Calculated properties

formula	case	theory	remark	maximum F-P bond length within the adsorbate [angstrom]
PF₃ adsorbate on RuSi(110) in the CsCl structure, terminated by both Ru and Si, carrying 14.4 preadsorbed Si per nm²	periodic surface cell of 0.97 square nanometres	rev-vdW-DF2	an adsorbed state may be short-lived	1.60